Computed values

Calculations on rhombohedral ordered Mg₀.₅Cd₀.₅O (R3̄m) with LDA yield a calculated E_gap of 1.56 eV. Calculations on monoclinic ordered Ga₀.₅Al₀.₅Sb (C2/m) with PBEsol yield an isotropic shear modulus μ (Hill approximation) of 27.84 GPa, a Young's modulus (Voigt–Reuss–Hill average) of 70.53 GPa, a Hill-averaged Poisson ratio of 0.267, an empirical Vickers hardness estimate of 4.204 GPa, a v_L (polycrystal) of 4.255 km/s and a transverse acoustic velocity v_T in polycrystalline form of 2.400 km/s. In the lab, Ga0.5Al0.5Sb (alloy, F-43m) shows a Knoop hardness of 335 kgf/mm² (polycrystal). Calculations on tetragonal scheelite bismuth vanadate with r2SCAN yield a calculated smallest valence-to-conduction band gap at the same k-point of 2.496 eV. Calculations on Cs2KRbSe2 (P-4m2) with HSE03+SOC yield an atomic volume of 46.1 A^3/atom. With r2SCAN, we obtain for orthorhombic ZnPb₃SeTe₃ (Amm2) an electron effective mass m* of 0.23 m_e. With optB86b-vdW, we obtain for orthorhombic ordered W₀.₅Mo₀.₅Si₀.₅Ge₁.₅ (Amm2) a ΔE_f of -0.12 eV atom⁻¹. With r2SCAN, we obtain for C40 vanadium disilicide a unit-cell edge length a of 4.532 Å, a c-axis lattice parameter of 6.321 Å, a theoretical density of 4.746 g/cm³ and an average distance from each atom to its closest neighbor of 2.472 Å. Measurements on it find a = 4.562, c = 6.359 Å (hexagonal, CrSi2 type) and a density of 4.71 g/cm³ (C40, calculated from X-ray cell). Calculations on NbPtNi4 (F-43m) with HSE06 yield a bulk elastic modulus of 250 GPa. Calculations on tetragonal CuAg₂Mo₂ (I4mm) (at 12 GPa) with r2SCAN yield an electronic density of states near the Fermi level (within about 0.2 eV) of 0.606 states/eV per atom. Calculations on GaP3 (R-3m) with r2SCAN yield an atomic volume of 17.8 A^3/atom. Calculations on monoclinic AlGa₂AsTe₃ (Cm) with HSE06 yield a calculated smallest valence-to-conduction band gap at the same k-point of 0.783 eV. Calculations on monoclinic Sr₂N₂F (C2/c) with PBEsol (remark: without LO-TO splitting) yield a top zone-centre optical mode of 1252 1/cm. Calculations on rhombohedral BaNa₄Sb₂ (R3̄m) with PET-MAD-S 1.6 (machine-learned potential) yield an atomic volume of 31.6 A^3/atom. Calculations on orthorhombic In₂WAsO₈ (Cmmm) (on the lattice of WIn2SbO8) with r2SCAN (remark: without LO-TO splitting) yield a top zone-centre optical mode of 790 1/cm. Calculations on orthorhombic Si₄CGe₃ (Amm2) (at 3 GPa) with LDA yield an electronic density of states near the Fermi level (within about 0.2 eV) of 0.074 states/eV per atom. Calculations on Ni4Zn3Al (I4/mmm) (at 7.5 GPa) with HSE06 yield an electronic density of states near the Fermi level (within about 0.2 eV) of 0.262 states/eV per atom. Calculations on trigonal ordered Sn₀.₂₅Si₀.₂₅Ge₀.₅ (P3m1) with PET-OMat-S (machine-learned potential) yield an atomic volume of 25.8 A^3/atom. Calculations on monoclinic ordered LaHf₀.₅Zr₀.₅NO₂ (C2) with vdW-DF-cx yield a ΔE_f of -3.10 eV atom⁻¹. Calculations on orthorhombic LaTaO₄ (lanthanum tantalate) (Cmc2₁) (-1% uniaxial strain along [010]) with r2SCAN yield a longest La–neighbour distance in the first coordination sphere of 2.883 Å and an average strain perpendicular to the loading direction of 0.205 %. Calculations on rhombohedral NbHf₂N₂ (R3m) with PBEsol yield an out-of-plane (c-axis) ρλ product of 21.31 10⁻¹⁶ Ω m². With r2SCAN, we obtain for Tl2LiAgThO4 (Cm) a ΔE_f of -1.87 eV atom⁻¹. With PET-OMat-S+D3(BJ) (machine-learned potential), we obtain for rhombohedral CoAuS₂ (R3̄m) a ΔE_f of -0.46 eV atom⁻¹. Calculations on K2SiH6 (P-3m1) with LDA yield a direction-averaged hole mass m_h (harmonic mean) of 0.737 m_e, an isotropic shear modulus μ (Hill approximation) of 18.71 GPa, a Young's modulus (Voigt–Reuss–Hill average) of 45.95 GPa, a c11 of 66.88 GPa and a c12 of 16.52 GPa. With HSE06+D3(BJ), we obtain for monoclinic GaLa₂SbTe₆ (Cm) (remark: doubtful: this method may have relaxed the cell to another structure than the given one) an atomic volume of 33.7 A^3/atom. With N12, we obtain for cubic GaIr₂Zn (Fm3̄m) a min. optical phonon freq. at Γ (imag. as negative) of 136.8 1/cm. With LDA, we obtain for hexagonal AuSrSi (P6₃/mmc) (remark: doubtful: it includes the strain energy of another functional's geometry) a ΔE_f of -0.68 eV atom⁻¹. With r2SCAN, we obtain for Ga4N2AsSb (Pmm2) an electronic density of states near the Fermi level (within about 0.4 eV) of 0.173 states/eV per atom and a maximum zone-centre vibrational frequency of the computational cell of 603.8 1/cm. With MS-PBEl, we obtain for trigonal InCdCrF₆ (P312) a direction-averaged hole mass m_h (harmonic mean) of 2.233 m_e and a maximum site-projected spin moment of 2.867 μ_B. With PET-OMAD-S (machine-learned potential), we obtain for tetragonal ZnSrSi₃ (I4mm) an isotropic shear modulus μ (Hill approximation) of 28.59 GPa, a Young's modulus (Voigt–Reuss–Hill average) of 75.41 GPa, a c11 of 96.63 GPa, a c12 of 56.38 GPa, a c13 of 49.14 GPa and a c33 of 122.5 GPa. Calculations on LaBiGa2O6 (Imm2) with SevenNet-0+D3(BJ) (machine-learned potential) yield an atomic volume of 11.9 A^3/atom. With PBEsol, we obtain for Cu2SnSiO6 (Pmm2) (+2.25% shear strain between [100] and [010]) (remark: not the ground state; doubtful: it relaxed to a cell whose proportions differ from the given one's by over 8%; without LO-TO splitting) a top zone-centre optical mode of 891 1/cm. With r2SCAN, we obtain for tetragonal ordered W₀.₅Mo₀.₅Pt₂ (P4/mmm) (+2.4% uniaxial strain along [001], other dimensions held) an electronic density of states near the Fermi level (within about 0.2 eV) of 0.647 states/eV per atom, a total energy per atom referenced to zero strain of 11.00 meV atom⁻¹ and an applied uniaxial stress (σ > 0 for tension) of 9.353 GPa.